Calculated properties

MEAM (force field) predicts that alpha-Ti (space group P63/mmc) (+2.4% biaxial strain in the (0001) plane, other dimensions held) has a lowest zone-center optical phonon frequency (negative if imaginary) of 169.5 cm-1. LDA gives Bi (elemental bismuth) (space group #141) a lowest zone-center optical phonon frequency (negative if imaginary) of 41.08 cm-1. MACE-MPA-0+D3(BJ) (machine-learned potential) predicts that In3GaSe3S (space group #156) has a lowest zone-center optical phonon frequency (negative if imaginary) of 22.94 cm-1. PBEsol gives KGaSe2 (space group #122) a lowest zone-center optical phonon frequency (negative if imaginary) of 44.80 cm-1, an ε∞ (isotropic average) of 5.551 and a polarization-averaged long-wavelength refractive index of 2.356.